DFT results

According to DFT (PBE), potassium iodide(001) [Fm-3m, No. 225] (7.2-Å-thick slab) has an electron affinity (EA) of 1.82 eV. As measured, KI (Fm-3m) has an electron affinity of 1.1 eV.
According to DFT (PBEsol), the (100) surface of AlTaO4 [C2/m] (11.6 Å film) has an electron affinity (EA) of 3.80 eV.
According to DFT (PBE), a thin film exposing the (0001) face of Ba3 Ga1 N3 (approximately 8 Å thick, indexed in the unit cell of the ordered structure) has an electron affinity (EA) of 2.29 eV.
According to HSE06@PBE, a 2D form of boron nitride [Fmm2, No. 42] (2L) has an electron affinity (EA) of 1.15 eV. In experiments on BN (cubic, F-43m), the electron affinity is -0.3 eV.
According to DFT (PBEsol), the (100) surface of Ga3Al2AsSb4 [Imm2] (4.3 Å film) has an electron affinity (EA) of 4.15 eV.
At the DFT (PBEsol) level, a sheet of Pd2Pt2TeSe3S4 (remark: doubtful) shows an electron affinity (EA) of 3.97 eV.
According to PW91, the (010) surface of CdAs [Pbca] (11.7 Å film) has an electron affinity (EA) of 4.17 eV.
At the DFT (PBEsol) level, Cd1 Pb1 Se1 Te1(11-20) [R3m, No. 160] (6.4-Å-thick slab) shows an electron affinity (EA) of 3.38 eV.
At the DFT (PBEsol) level, pyrite platinum diphosphide(001) (5.7-Å-thick slab) shows an electron affinity (EA) of 4.93 eV.
According to WC, the (11-20) surface of MgZnSSe [R3m] (6.0 Å film) has an electron affinity (EA) of 3.48 eV.
According to PBEsol+D3, a 2D form of Bi1 Sb3 Te6 [Pm, No. 6] (2L) has an electron affinity (EA) of 4.44 eV.
At the DFT-LDA level, Ga1 In1 N4 Sc2(110) [P4/mmm, No. 123] (9.0-Å-thick slab) shows an electron affinity (EA) of 4.17 eV.
According to MS2, the (100) surface of Bi2Se3 [Pnma] (11.7 Å film) has an electron affinity (EA) of 4.25 eV.
According to DFT (PBEsol), the (101) surface of beta-BaZn2As2 [I4/mmm] (7.8 Å film) has an electron affinity (EA) of 3.88 eV.
At the DFT (PBE) level, a sheet of SbAs3N4 (remark: doubtful) shows an electron affinity (EA) of 3.10 eV.
At the PBE+D3(BJ) level, the V_{Br}^0 defect in a sheet of calcium bromide (36-atom simulation cell) (remark: doubtful) shows an electron affinity (EA) of 3.56 eV.
At the revPBE level, As1 Ga3 Sb2(11-20) [P3m1, No. 156] (4.3-Å-thick slab) shows an electron affinity (EA) of 3.52 eV.
According to DFT (PBE), the (010) surface of Ge2N2O [Cmc21] (8.8 Å film) has an electron affinity (EA) of 4.93 eV.
According to PBE+D3(BJ), Al1 As2 Ga2 Sb1(100) [I-4m2, No. 119] (8.4-Å-thick slab) has an electron affinity (EA) of 3.98 eV.
At the r2SCAN meta-GGA level, protactinium tetrabromide(101) [I41/amd, No. 141] (5.9-Å-thick slab) shows an electron affinity (EA) of 4.80 eV.
At the vdW-DF-cx level, a 2D form of antimony(III) telluride [R-3m, No. 166] (3L) shows an electron affinity (EA) of 4.30 eV.
According to DFT-LDA, the (0001) surface of 4H-Ge [P63/mmc] (13.1 Å film, hydrogen-capped) has an electron affinity (EA) of 4.36 eV.
At the DFT (PBEsol) level, the (110) surface of AlN [F-43m] (10.8 Å film) shows an electron affinity (EA) of 3.06 eV. As measured, AlN (wurtzite, P63mc) has an electron affinity of 1.9 eV (298 K).
According to DFT-LDA, a 2D form of germanium monosulfide has an electron affinity (EA) of 3.54 eV.
According to DFT-LDA, a sheet of W2SSe3 [C2/m] (1 layer) (remark: doubtful) has an electron affinity (EA) of 4.06 eV.
At the DFT (PBE) level, a (10-11) film of Te (about 10 Å thick, with Se for the outermost Te) shows an electron affinity (EA) of 4.72 eV.
At the PW91 level, a 2D form of Ge2 S1 Se3 Sn2 [Pm, No. 6] (thickness 1 layer) (remark: doubtful) shows an electron affinity (EA) of 3.29 eV.
According to AM05, Ca2 I1 P1(11-20) [R-3m, No. 166] (8.6-Å-thick slab) has an electron affinity (EA) of 1.69 eV.
According to DFT (PBEsol), Al1 B1 N2(11-20) [P3m1, No. 156] (5.7-Å-thick slab) has an electron affinity (EA) of 2.81 eV.
According to PBE+D3(BJ), a 2D form of brucite MgH2O2 (5L) (remark: doubtful) has an electron affinity (EA) of 1.12 eV.
According to DFT (PBE), ordered Hf0.5Ti0.5O2(110) [I41md, No. 109] (4.7-Å-thick slab) has an electron affinity (EA) of 3.97 eV.
At the DFT (PBEsol) level, the (100) surface of Sr2ZrTiO6 [I4/m] (8.5 Å film) shows an electron affinity (EA) of 2.90 eV.